Computed values

When trigonal YAlWO6 [P312] is calculated with AK13, the me* is 1.62 m₀.
When LiInS2 [R-3m] is calculated with r2SCAN, the me* is 0.48 m₀.